[r²SCAN] tetragonal MgP4 (P4_12_12): electron density of states mass = 3.9 m_e, effective density of conduction states at 300 K = 1.9e+20 per cm³, distance to the next conduction band = 0.00 eV, hole mass = 2.2 m_e, hole density of states mass = 6.8 m_e, effective density of valence states at 300 K = 4.4e+20 per cm³